{"compound": "ordered Ba0.5Sr1.5IrO4", "space_group": "Amm2, no. 38", "method": "SevenNet-l3i5 (machine-learned potential)", "remark": "doubtful: the cell and its end members may not have kept one structure", "mixing energy relative to Ba2IrO4 and Sr2IrO4 in the I4/mmm structure [meV atom⁻¹]": 7.842}
{"compound": "beta-tellurium monoiodide", "space_group": "C2/m, no. 12", "system": "2D form, 1 layer", "method": "revTPSS", "electron affinity [eV]": 4.7}
{"compound": "Bi2SiO5", "space_group": "Cmc21", "system": "Ti substituting for Bi, 1 in 8", "method": "DFT-PBEsol", "remark": "doubtful: the moment doesn't fit the electron count, so bands are partly filled on this k-mesh", "total magnetization of the cell [Bohr magnetons]": 0.806, "largest single-site spin moment (m_max) [Bohr magnetons]": 0.533}
{"compound": "barium iron niobate", "space_group": "P4/mmm, no. 123", "method": "DFT-PBEsol", "remark": "not the ground state", "unit-cell parameter a [Å]": 3.984, "c lattice constant [Å]": 8.203}